First-principles data

Task: estimate the r2SCAN molecular dynamics result for the Sb recoil in Sb₂Te₃ (tetradymite-type host, struck atom bonded to 6 Te, 140-atom supercell, 0 K, lattice from r2SCAN+rVV10, kick about 3° from [112̄0], 43° from a neighbour bond, straight-line path 0.2 Å from the Sb atom 4.3 Å ahead, one MD trajectory after a 7.57 eV recoil).
Answer: displacement of the primary knock-on atom from its lattice site at 865.28 fs 2.66 Å

Task: estimate the r2SCAN ΔSCF on HSE06 geometries result for a Si atom (bonded to 4 C at 1.85 to 1.90 Å; 3.6 Å from the defect's centre; 5.8 Å into the 4H-SiC from the interface at the Si face (0001) of 4H-SiC) at interstitial H (charge -1; 7.0 Å into the 4H-SiC from the interface at the C face (000-1) of 4H-SiC) in a stack of 4H-SiC with SiO₂ films on its polar faces (model 3) (remark: atoms' shifts narrowly missed their lab check; one small model of the interface; the frozen core made Si's shifts 12% too large in test molecules).
Answer: Si 2p chemical shift relative to the same atom in the absence of the defect -0.41 eV

Task: estimate the r2SCAN+rVV10 result for a freestanding corundum-type Al₂O₃ (α phase, R3̄c) nanosheet with (0001) faces and a thickness of 7 cation layers (clean 2×2 slab cell, 1 Ga replacing Al per 78 Å² cell, dopants one cation layer below the surface, indices w.r.t. the 4.8 × 4.8 × 13.0 Å cell) (remark: not checked against measurements).
Answer: average effective coordination number of Ga 6.0, average Ga bond length 1.966 Å, mean Ga Bader charge 2.00 e and bond-vector change averaged over bonds far from the dopants 0.00 Å

Q: What does rev-vdW-DF2 give for the band of the bend of OH bonded to two Hf (mixed with the symmetric Hf-O stretch of O bonded to two Hf; the 5th highest in wavenumber of 5 such; one mode per cell) at the reacting site after the step O-H* + (O)2HfCl2* → (O)3HfCl* + HCl (earlier: HfCl4 binds at O-H and loses Cl as HCl, then the grafted group loses Cl as HCl to another O-H; one surface proton had also moved) on HfO₂(001) (monoclinic, hydroxylated, 7.6 bridging OH/nm²) (1.1 nm² per periodic cell) (remark: such values missed their lab check in r2SCAN+rVV10; the product may have lower forms; less sure, as it couples to atoms that were held)?
A: The wave number (harmonic) is 588 1/cm.